| formula | symmetry | system | functional | remark | result |
|---|---|---|---|---|---|
| CsK2Ag3C6 | C2/m | - | DFT-r2SCAN | doubtful | electron effective mass 0.53 electron masses |
| NbVO5 | Ama2 | - | DD-PBE0 | - | calculated band gap 4.7 eV |
| Ta2Mo3 | Fmmm | - | DFT-PBEsol | - | formation energy -0.1 eV per atom |
| Cu2MgBaP2 | P-3m1 | ε_biax = +0.5% in the (11-20) plane | PET-MAD-S 1.6 (machine-learned potential) | - | volume 19 Å³ per atom |
| PdCo4Ni | P2/m | - | DFT-PBEsol | - | longitudinal speed of sound in a polycrystal 6.203 km/s; transverse speed of sound in a polycrystal 3.369 km/s; elastic Debye temperature 500.1 K |
| Zn2Pt4Y3Ca | C2 | in the unit cell of CaY3Pt4Cd2 | DFT-r2SCAN | - | lowest optical phonon at the zone centre (negative if imaginary) 55.57 cm⁻¹ |
| Mg2SiGePSb3 | P1 | - | PET-OMAD-S (machine-learned potential) | - | bulk modulus 48 GPa |
| Al2ZrGe | I4/mmm | - | DFT (LDA) | - | volume 17 Å³ per atom |
| Mo2Ti3 | R-3m | +2% (0001) biaxial strain, out-of-plane dimension fixed | EAM (force field) | - | energy relative to the unstrained cell 14.29 meV/atom; mean in-plane stress, positive in tension 6.520 GPa |
| AlAu2Pt | I-4m2 | - | DFT-HSE06 | - | formation energy -0.4 eV per atom |
| NbWS2Se2 | P-6m2 | in the unit cell of WVS2Se2 | DFT (LDA) | - | calculated band gap 0.0 eV |
| ZrHfCN | Pmm2 | - | PET-OMat-S (machine-learned potential) | - | shear modulus (Hill average) 149.3 GPa; Young's modulus (Hill average) 368.0 GPa; Poisson's ratio (Hill average) 0.233; longitudinal speed of sound in a polycrystal 6.568 km/s; transverse speed of sound in a polycrystal 3.877 km/s; elastic Debye temperature 553.1 K |